Simulation summary

V₃W₃Mo₂ (space group Immm) by r2SCAN-L -> D(E) averaged from about 0.2 eV below to about 0.2 eV above E_F 0.569 states/eV per atom
WMoTeS2Se, sheet by r²SCAN (remark: doubtful) -> ionization potential (IP) 6.02 eV
Zr2Co2Ni (space group Immm) by r²SCAN -> volume per atom 14.9 A^3/atom
SrCa₂O₃(101̄0) (space group P3̄m1), 12.0 Å film by MACE-MPA-0+D3(BJ) (machine-learned potential) -> surface energy γ 2.14 J/m^2